{"formula": "Cr2O3", "sg": "Immm", "case": "(010) surface, 5.8 Å film", "xc": "PBEsol+SOC", "remark": "not the ground state; doubtful: it includes the strain energy of another functional's geometry", "surface energy [J/m2]": 1.25}
{"formula": "ScZr3O", "sg": "Pm-3m", "xc": "r²SCAN+SOC", "density of states within about 0.4 eV of the Fermi level [states/eV per atom]": 0.890}
{"formula": "ScAg3Al2", "sg": "P63/mmc", "case": "neutral C interstitial defect, 36 atoms per supercell, pure elements as reference", "xc": "HSE", "remark": "doubtful: it includes the strain energy of another functional's geometry", "defect formation energy [eV]": 0.56}
{"formula": "Hf2Se3Te", "sg": "Pm", "case": "Bi substituting for Se (site 2 of 3), 1 in 12", "xc": "r²SCAN", "remark": "doubtful: it includes the strain energy of another functional's geometry", "substitution energy [eV]": 2.95}
{"formula": "AgLiCdSiSe3S", "sg": "P1", "xc": "GW (G0W0 from r²SCAN)", "onset of strong absorption (10 per μm) [eV]": 3.613, "reflectance at 589 nm [%]": 17.94, "refractive index at 589 nm": 2.470, "extinction coefficient at 589 nm": 0.000, "refractive index at 193 nm": 2.199, "extinction coefficient at 193 nm": 1.458}
{"formula": "Cr2InTe4", "sg": "I41/amd", "case": "Ni-on-Cr substitution, 1 of 8 replaced", "xc": "GGA-PBEsol", "remark": "doubtful", "lattice constant a [Å]": 8.174, "lattice constant c [Å]": 11.60, "mean distance from the doped site to its 6 nearest neighbours [Å]": 2.632, "change in volume per atom [%]": -1.446}
{"formula": "Y3PtIn3Sn2", "sg": "P-62m", "case": "(10-10)-oriented surface, film 19.5 angstroms in thickness", "xc": "GGA-PBEsol", "work function [eV]": 3.44}
{"formula": "NbNiAl2", "sg": "I-4m2", "case": "(1 0 0)-oriented surface, film 7.5 angstroms in thickness", "xc": "DFT-LDA", "remark": "doubtful: it includes the strain energy of another functional's geometry", "surface energy [J/m2]": 2.03}
{"formula": "TaRuRhGa", "sg": "I-4m2", "case": "(1 0 0)-oriented surface, film 6.2 angstroms in thickness", "xc": "AM05", "calculated band gap [eV]": 0.00}
{"formula": "ordered In0.5Ga0.5N", "sg": "P-4m2", "case": "As-on-N substitution (next to 4 In), 1 of 16 replaced", "xc": "WC", "calculated gap between filled and empty levels [eV]": 0.000}
{"formula": "Li4AlGa3Se8", "sg": "I-4m2", "xc": "r²SCAN", "energy of mixing from LiGaSe2 and LiAlSe2 in the P-4m2 structure [meV/atom]": 0.418}
{"formula": "SrAuSi", "sg": "P-6m2", "case": "Pb substituting for Si, 1 in 8", "xc": "HSE", "remark": "doubtful: it includes the strain energy of another functional's geometry", "substitution energy [eV]": 0.09}
{"formula": "In2Se", "sg": "P63/mmc", "case": "Cd-on-In substitution, 1 of 16 replaced", "xc": "r²SCAN+SOC", "density of states within about 0.4 eV of the Fermi level [states/eV per atom]": 0.212}
{"formula": "Zn4SSe2Te", "sg": "R3m", "case": "(11-20) surface, 6.0 Å film", "xc": "HSE", "surface energy [J/m2]": 0.33}
{"formula": "TaRhSi", "sg": "Pnma", "case": "(100) surface, 9.5 Å film", "xc": "BEEF-vdW", "work function [eV]": 4.96}
{"formula": "Hf5Sn3B4N4", "sg": "Cm", "xc": "r²SCAN", "remark": "doubtful: it includes the strain energy of another functional's geometry", "energy of mixing from Hf2BN and Sn2BN in the Cmcm structure [meV/atom]": -48.58}